Computed values

We ran PBEsol on TiNb4 in I4/m (at 1.5 GPa) and found that its volume is 17 A^3/atom.